hexagonal WTaTe₄ (P6̄m2, #187) by GGA-PBE (remark: doubtful: it includes the strain energy of another functional's geometry) => E_form -0.22 eV per atom